Calculated properties

gaseous SiH2Et, name: ethyldihydridosilicon / binary-encounter-Bethe (BEB) theory on Hartree-Fock orbitals with an ωB97M-V threshold (remark: this method missed its lab check) / peak total electron-impact ionization cross section: 9.81 Å²
α-cristobalite SiO₂(101) with a single-silanol density of 4.9 nm⁻², band of the Si-O stretch of OH bonded to Si (mixed with the bend of OH bonded to Si; motion of the slab's own bonds; 5 modes per cell) at the reacting site before the step O-H* + Si(nPr)Cl3 → O-SiCl3* + C3H8, 1.6 nm² supercell / r2SCAN+rVV10 (remark: not checked against measurements) / infrared intensity (per cell, field normal to the surface): 370 km/mol
a single W adatom on Mo(110) with Zr in a quarter of its top layer / r2SCAN+rVV10 (remark: this method missed its lab check on metal adatoms; the added element's arrangement is assumed) / adsorption energy from the free atom (negative if bound): -6.599 eV
amorphous In-Ga-O with In:Ga = 1:5, O atom (bonded to 3 Ga; 2.98 Å from the defect) at an O vacancy holding two H (charge +2; as one H on metal and a hydroxyl; the missing O was bonded to 1 In and 2 Ga; nearest metals Ga at 1.8 Å, Ga at 1.9 Å, In at 2.5 Å, Ga at 3.2 Å and Ga at 3.6 Å) / DFT-r2SCAN (remark: such values missed their lab check; a learned potential made the glass; the sign means little, as η is near 1) / quadrupole coupling C_Q of ¹⁷O: -4.90 MHz / field-gradient asymmetry η: 0.96
aqueous [Hf(C₂H₃O₂)₂(OH)₃(H₂O)]⁻ ion, pentagonal bipyramidal, singlet, ligand bound by 3 carboxyl O; ligand, in any protonation state: acetate / B3LYP-D4/C-PCM with no outer waters / shortest bond length from Hf to the ligand's carboxyl O: 2.190 Å / longest bond length from Hf to the ligand's carboxyl O: 2.344 Å / bond length from Hf to hydroxide: 2.050 Å / bond length from Hf to water: 2.351 Å
amorphous In-Ga-Zn oxide (In:Ga:Zn = 1:4:1), Ga atom (with a share of the trapped electrons; neighbours O at 1.91, 1.95 and 1.95 Å; nearest metal Ga at 2.48 Å; 4.45 Å from the defect) at an O vacancy holding one H (charge -1; as H on metal; the missing O was bonded to 1 In and 3 Ga; nearest metals Ga at 1.8 Å, Ga at 2.0 Å, In at 2.5 Å, Ga at 2.5 Å and Ga at 3.1 Å) / DFT-r2SCAN (remark: such values missed their lab check; a learned potential made the glass; metals trap two of the electrons, and in HSE06 such forms are almost never as stable as charge +1) / quadrupole coupling C_Q of ⁷¹Ga: -25.9 MHz / field-gradient asymmetry η: 0.52
monoclinic HfO₂, C_{O}-Nb_{Hf} associate, charge -2, spin 1/2, on the O site with 4 Hf at a mean 2.20 Å, about C1 symmetry, nucleus: O with 2 Hf at 2.03 to 2.09 Å and 1 Nb at 2.10 Å, 2.1 Å from the atom with the most spin / DD-PBE0 on HSE06 geometries (remark: the sign means little, as η is near 1) / quadrupole coupling eQVzz/h of ¹⁷O: -1.48 MHz
NbN in P-6m2, Pd migration by the vacancy mechanism, on N's site, paired with a vacancy of N, rich limits set by the pure elements or spontaneous vacancies, ignoring other compounds / PBEsol on r2SCAN geometries (remark: the same calculation in r2SCAN missed its lab check; an upper bound; diffusion in real samples may be far faster) / activation energy of diffusion with equilibrium vacancies (Nb-rich): 4.23 eV / activation energy of diffusion with equilibrium vacancies (N-rich): 6.89 eV
corundum (Al₂O₃), Ga_{Al}-La_{Al} associate, charge -1, spin 1/2, about C1 symmetry, nucleus: La with 10 O at 2.13 to 3.04 Å, part of the defect, 3.31 Å from the atom with the most spin / r2SCAN on HSE06 geometries (remark: this charge is never the stable one) / net spin on the atom (in its Voronoi cell): 0.004 electrons
hydroxylated hexagonal La2O3(0001), with 10.0 OH per nm², surface O atom (bonded to 2 H and 2 La; donating an H bond to F, donating an H bond to O; 0.1 Å above the adsorbate-free surface's top heavy atom) beside reacted HF (split into F (on La) and H (on O)), coverage 0.83 per nm² / PBEsol ΔSCF on r2SCAN+rVV10 geometries (remark: its lab check passed, but had no case like this; one of several forms of this termination; the surface is metastable, as it has a lower form; the substrate's O line converged slowly; other products may be lower; a little less sure, as it converged slowly) / core-level O 1s binding-energy shift (relative to the substrate's own line): 3.84 eV
Si(111) fully capped with H on top Si sites, 7.8 nm⁻² of which have been exchanged for Br, one impact of a neutral 25 eV Ar atom, perpendicular incidence, target point 0.1 Å from the highest Si, line 0.10 Å from Br lying 2.2 Å above the top and 0.10 Å from Si lying at the top, substrate at 0 K / r2SCAN molecular dynamics (remark: not checked against measurements; one trajectory, not a mean) / kinetic energy of the reflected Ar: 4.67 eV / share of its energy that the reflected Ar keeps: 18.7 % / exit angle of the reflected Ar (from the normal): 14 degrees / scattering angle of the reflected Ar (from its incident direction): 166 degrees
gas-phase dissociation Ti(NMe2)3(SMe) → Ti(NMe2)3 + SMe / ωB97M-V//ωB97X-D3(BJ) (remark: not checked against measurements) / bond dissociation energy at 0 K: 3.23 eV
amorphous In-Zn-O with In:Zn = 1:2, In atom (bonded to 6 O; 2.70 Å from the defect) at interstitial H (charge -1; as a hydroxyl; nearest metals Zn at 2.5 Å, Zn at 2.5 Å, In at 2.7 Å, In at 2.9 Å and Zn at 3.0 Å) / LAK on r2SCAN geometries (remark: such values missed their lab check, which had only other elements; a learned potential made the glass; it may ionize in a larger cell; metals trap two of the electrons, and in HSE06 such forms are almost never as stable as charge +1; includes a lasting rearrangement of the glass) / quadrupole coupling C_Q of ¹¹⁵In: 286 MHz
β-MoSi₂, Auᵢ, each chemical potential set to the energy per atom of the pure element / r2SCAN with HSE06 band edges (remark: an unsure finite-size correction; a lower state may be missing; not checked against measurements) / formation energy with Fermi level in mid gap: 6.54 eV / most stable charge with Fermi level in mid gap: 1 e
interstitial F at the coincidence interface of RuAl(110) with O-terminated α-quartz SiO2(0001), one solute atom per 1.26 nm², matched at 10:6 surface cells, rotated by 0°, SiO2 strained by 1.1% and -1% / RPBE (remark: the same calculation in r2SCAN missed its lab check; an idealized interface, with no sites tried inside the SiO2; the partner has distorted; the host has moments that may be an artifact; the interface was relaxed in a higher electronic state; the conductor would break within itself first; the fracture surfaces are metastable; the bare oxygen-rich face may have a lower form) / Rice-Wang change in the work of separation per solute atom (negative if embrittling) (solute on the RuAl fracture surface): -1.09 eV
4H-SiC in P63mc, Ga on Si's site next to Ga on Si's site, in its lowest form at each charge / DD-r2SCAN (remark: the spin is unsure; not checked against measurements) / lowest principal value of the elastic dipole (positive if it expands the crystal) (charge 0): -1.1 eV / middle principal value of the elastic dipole (positive if it expands the crystal) (charge 0): 18.4 eV / highest principal value of the elastic dipole (positive if it expands the crystal) (charge 0): 18.9 eV
reaction Ru(PhEt)(chd)* → Ru(chd)* + PhEt* on Ru(0001) precovered with 7.5 O per nm², 1.59 nm² cell, PhEt: ethylbenzene, chd: 1,3-cyclohexadiene / r2SCAN+rVV10//rev-vdW-DF2 (remark: the same calculation in rev-vdW-DF2 missed its lab check on clean surfaces' barriers; the clean surface's value is doubtful) / energy of the transition state less that on the clean surface, both relative to the gas: 0.79 eV
NiSi2 in Fm-3m, Co migration by the vacancy mechanism, starting from Co on Si's site and a vacancy of Si, whose lowest pair has Co moved to Ni's site, rich limits set by the pure elements or spontaneous vacancies, ignoring other compounds / DFT-r2SCAN (remark: this method missed its lab check; an upper bound; diffusion in real samples may be far faster) / activation energy of diffusion with equilibrium vacancies (Ni-rich): 1.47 eV / activation energy of diffusion with equilibrium vacancies (Si-rich): 1.63 eV
a-SiO₂ between two TiN(001) contacts (1.7 extra O/nm²), O atom (bonded to 2 Si at 1.64 to 1.76 Å and 1 Ti at 2.17 Å; 3.0 Å from the defect's centre; 2.1 Å into the amorphous SiO2 from the electrode's outer plane) at H on O's site (2.0 Å into the amorphous SiO2 from the electrode's outer plane) in a stack / r2SCAN ΔSCF (remark: atoms' shifts narrowly missed their lab check; one small model of the interface; the oxide's binding energies are probably too high) / core-level O 1s binding energy (from the Fermi level, calibrated to one measured line): 532.73 eV
bixbyite In₂O₃(111) ALD starting surface with 3.4 bridging hydroxyls (OH) per nm², reaction O-H* + InEt2(hmds) → O-InEt2* + SiMe3(NHSiMe3) (first ligand exchange; hmds = bis(trimethylsilyl)amido), surface cell area 1.78 nm² / r2SCAN+rVV10 (remark: this method missed its lab check on barriers) / activation barrier (from the adsorbed state): 0.23 eV / transition-state energy (relative to the separated reactants): -1.72 eV / reverse barrier (from the adsorbed products): 0.13 eV
amorphous In-Zn-O with In:Zn = 2:1, In atom (bonded to 6 O; 2.87 Å from the defect) at interstitial H (charge -1; as a hydroxyl; nearest metals Zn at 2.5 Å, In at 2.5 Å, Zn at 2.5 Å, In at 2.9 Å and Zn at 3.1 Å) / DFT-r2SCAN (remark: such values missed their lab check, which had only other elements; a learned potential made the glass; it may ionize in a larger cell; metals trap two of the electrons, and in HSE06 such forms are almost never as stable as charge +1) / quadrupole coupling C_Q of ¹¹⁵In: -216 MHz / field-gradient asymmetry η: 0.44
O₃Y₂ in Ia3̄, bixbyite (Ia-3), shear system (011)[100] with the other five stress components relaxed / DFT-PBEsol / true shear stress (at 1.4% shear strain): 1.02 GPa / true shear stress (at 3.5% shear strain): 2.55 GPa / true shear stress (at 7% shear strain): 5.05 GPa / true shear stress (at 10.5% shear strain): 7.47 GPa / true shear stress (at 14% shear strain): 9.74 GPa / true shear stress (at 17.5% shear strain): 11.8 GPa
Ge(111), with one H on each top Ge atom, etch step (*Ge)GeF3 → *GeF + GeF2(g) (GeF2 leaving; once the site has reacted with 2 HF), 1.25 nm² cell / HSE06-D3(BJ)//r2SCAN+rVV10 (remark: r2SCAN+rVV10 missed its lab check on barriers) / activation barrier: 1.20 eV / overall barrier (largest rise from any state to a later one, desorption included): 1.20 eV
monoclinic ZrO2 in P21/c, N on O's site, on the O site with 3 Zr neighbours at a mean 2.09 Å, net spin 0 μB at charge +1 and 1 μB at charge 0 / DD-r2SCAN (remark: one charge is never the lowest (negative U); a lower electronic state was found; from an extrapolated curve; such values missed their lab check) / relaxation energy (charge 0, from the geometry of charge +1): 4.09 eV
monoclinic (P21/c) HfO2 with Sr on 6.25% of the cation sites and Nb on 12.5% of the cation sites, stress-free, one quasi-random Hf26Nb4Sr2O64 cell / r2SCAN+rVV10 / mean static permittivity (at fixed strain): 19.3 / lowest principal static permittivity (at fixed strain): 15.4 / middle principal static permittivity (at fixed strain): 20.6 / highest principal static permittivity (at fixed strain): 21.9
amorphous Ga₂O₃, O atom (bonded to 3 Ga; 2.88 Å from the defect) at interstitial H (charge -1; as H on metal; nearest metals Ga at 1.5 Å, Ga at 2.6 Å, Ga at 3.4 Å, Ga at 3.4 Å and Ga at 3.5 Å) / HSE06 on r2SCAN geometries (remark: such values missed their lab check; a learned potential made the glass; usually not the lowest form at this charge) / quadrupole coupling C_Q of ¹⁷O: 4.19 MHz
R3m InGaZnO₄ with Sc substituted for 6.25% of the Zn atoms (7.7×10²⁰ cm⁻³), host crystal with unmixed Ga and Zn layers at its undoped r2SCAN lattice constants, regularly spaced neutral dopants, without spin-orbit effects / DFT-r2SCAN (remark: not checked against measurements) / number of free electrons per dopant: 1
zinc-blende SeZn, Ptᵢ / DFT-HSE06 (remark: a lower state may be missing; a further charge may be stable; this method missed its lab check) / highest stable charge: 2 e / lowest stable charge: 0.00 e
a-InGaZnO₄ terminated by OH at an areal density of 6.9 nm⁻², band of the antisymmetric N-C stretch of CH2 bonded to C and N (mixed with the rock of CH3 bonded to C; one mode per cell) at the reacting site before the step O-H* + O-SiH2(NEt2)* → (O)2SiH2* + HNEt2 (earlier: SiH2(NEt2)2 binds at O-H and loses NEt2 as HNEt2), 1.2 nm² supercell / rev-vdW-DF2 (remark: not checked against measurements; one small patch, and a learned potential made the glass) / infrared intensity (per cell, field normal to the surface): 5.9 km/mol
amorphous indium gallium zinc oxide with an atomic ratio of In:Ga:Zn = 1:2:1, H atom (of a hydroxyl; nearest O at 0.969 and 1.99 Å; its O has Ga at 1.96 Å (which has 5 O), Zn at 2.06 Å (3 O)) at interstitial H (charge -1; as a hydroxyl; nearest metals Zn at 2.5 Å, Ga at 2.5 Å, Ga at 2.6 Å, Zn at 2.9 Å and Ga at 3.1 Å) / DFT-r2SCAN (remark: such values missed their lab check, which had only other elements; a learned potential made the glass; it may ionize in a larger cell; metals trap two of the electrons, and in HSE06 such forms are almost never as stable as charge +1; includes a lasting rearrangement of the glass) / quadrupole coupling C_Q of ²H: 0.282 MHz / field-gradient asymmetry η: 0.02
thermal ALD of Ir on Ir(100) from Ir(acac)3, then NH3, doses: 10 Pa for 2 s then 100 Pa for 10 s, with 5 s purges, acac: acetylacetonate / a mean-field microkinetic model on rev-vdW-DF2 (worse than guessing on published processes) (remark: this model missed its lab check; the model has no sink for the precursor's carbon, so any that stays limits growth; saturation is unsure, as dense layers rebuild the surface; no growth of Ir, with solid C favoured; that may be false, as this functional puts deposition too far uphill) / net Ir growth per cycle (100 °C): 0.00 atoms/nm² / net Ir growth per cycle (200 °C): 0.00 atoms/nm² / net Ir growth per cycle (300 °C): 0.0076 atoms/nm²
oxygen adatom on the (211) face of rhodium with a pre-existing adlayer of 1.7 2,4-pentanedionate ligands per nm², 1.78 nm² cell, acac: acetylacetonate / rev-vdW-DF2 / net Bader charge on the adsorbate: -0.72 e / work function change on adsorption: 0.10 eV / highest harmonic wavenumber of the adsorbate: 540 cm-1